Calculated properties

* transition state of the gas-phase oxidative addition Ru(Me-amd)2(CO) + CH3OH → RuH(Me-amd)2(CH3O)(CO), singlet path; Me-amd: N,N'-dimethylacetamidinate: ωB97X-D3(BJ) bond-breaking O···H distance 1.65 Å, order of the breaking oxygen-hydrogen bond from Mayer analysis 0.14, length of the developing ruthenium–oxygen bond 2.10 Å, MBO of the forming Ru–O bond 0.66, length of the developing ruthenium–hydrogen bond 1.54 Å, MBO of the forming Ru–H bond 0.77
* gas-phase oxidative-addition pathway from IrH(PF<sub>3</sub>)<sub>3</sub> + CH<sub>3</sub>OH to IrH<sub>2</sub>(CH<sub>3</sub>O)(PF<sub>3</sub>)<sub>3</sub>: ωB97X-D3(BJ) (remark: a species has a lower, rearranged form; a species is a high-lying triplet, not what would really form) interatomic distance of the former O–H bond in the product 2.77 Å, Mayer bond order between the formerly bonded O and H atoms in the product 0.03, length of the new iridium–oxygen bond in the reaction product 2.06 Å, BO_Mayer(Ir–O) of the new bond in the product 0.63, length of the new iridium–hydrogen bond in the reaction product 1.63 Å, BO_Mayer(Ir–H) of the new bond in the product 0.77
* reactant complex of the gas-phase oxidative addition Cu(hfac) + CH3OH → CuH(CH3O)(hfac), singlet; hfac: hexafluoroacetylacetonate: ωB97X-D3(BJ) length of the O–H bond that is cleaved in the reaction 0.96 Å, Mayer bond order of the O–H bond broken in the reaction 0.95, Cu–O separation for the bond created by the reaction 1.98 Å, Mayer bond order of the Cu–O bond formed in the reaction 0.34, Cu–H separation for the bond created by the reaction 2.60 Å, Mayer bond order of the Cu–H bond formed in the reaction 0.00